usovite-type Ba2CaCuCr2F14 by r2SCAN+U => rms displacement of Ba along the a axis at 298 K 0.094 angstrom, √⟨u_b²⟩ of Ba at 298 K 0.099 angstrom, Ba c-axis RMS displacement at 298 K 0.101 angstrom, rms displacement of Ca along the a axis at 298 K 0.099 angstrom, √⟨u_b²⟩ of Ca at 298 K 0.086 angstrom, Ca c-axis RMS displacement at 298 K 0.083 angstrom
Ni5(SeO3)4Br2 (space group #2) by r2SCAN+U => rms displacement of Br along the a axis at 298 K 0.144 angstrom, √⟨u_b²⟩ of Br at 298 K 0.101 angstrom, Br c-axis RMS displacement at 298 K 0.140 angstrom, rms displacement of O along the a axis at 298 K 0.085 angstrom, √⟨u_b²⟩ of O at 298 K 0.097 angstrom, O c-axis RMS displacement at 298 K 0.106 angstrom
Sm3NiGaS7 (space group #173) by r²SCAN => S c-axis RMS displacement at 298 K 0.090 angstrom, r.m.s. amplitude of thermal vibration of S transverse to the c-axis at T = 298 K 0.091 angstrom
Ba3InS4Cl (space group I4/mcm) by r2SCAN+rVV10 => Cl c-axis RMS displacement at 298 K 0.234 angstrom, r.m.s. amplitude of thermal vibration of Cl transverse to the c-axis at T = 298 K 0.104 angstrom
CeSe2Br2 (space group #12) by r2SCAN+rVV10 => rms displacement of Ce along the a axis at 298 K 0.123 angstrom, √⟨u_b²⟩ of Ce at 298 K 0.111 angstrom, Ce c-axis RMS displacement at 298 K 0.142 angstrom, rms displacement of Se along the a axis at 298 K 0.166 angstrom, √⟨u_b²⟩ of Se at 298 K 0.150 angstrom, Se c-axis RMS displacement at 298 K 0.180 angstrom
Ba6SnNb4O18 (space group #166) by r²SCAN => O c-axis RMS displacement at 298 K 0.089 angstrom, r.m.s. amplitude of thermal vibration of O transverse to the c-axis at T = 298 K 0.090 angstrom
RbIn(SeO4)2 (space group R-3) by r²SCAN => Rb c-axis RMS displacement at 298 K 0.205 angstrom, r.m.s. amplitude of thermal vibration of Rb transverse to the c-axis at T = 298 K 0.147 angstrom, In c-axis RMS displacement at 298 K 0.125 angstrom, r.m.s. amplitude of thermal vibration of In transverse to the c-axis at T = 298 K 0.095 angstrom, Se c-axis RMS displacement at 298 K 0.117 angstrom, r.m.s. amplitude of thermal vibration of Se transverse to the c-axis at T = 298 K 0.096 angstrom
Ag2MgSiS4 (space group #82) by r²SCAN => S c-axis RMS displacement at 298 K 0.127 angstrom, r.m.s. amplitude of thermal vibration of S transverse to the c-axis at T = 298 K 0.117 angstrom